Crystal	Space group	Theory	Result
Ag3NpSe4	C2/m	r2SCAN	Ag 4d orbital occupancy per atom 9.8; Ag 4d-band center vs. EF (occupied states) -3.92 eV; Np 6d orbital occupancy per atom 2.3; Np 5f orbital occupancy per atom 4.0; Np 5f-band center vs. EF (occupied states) -1.38 eV; Se 4p orbital occupancy per atom 4.6
RaCrN2	Cmce	r2SCAN	Cr 3d orbital occupancy per atom 4.4; Cr 3d-band center vs. EF (occupied states) -3.58 eV; N 2p orbital occupancy per atom 4.2; N 2p-band center vs. EF (occupied states) -4.20 eV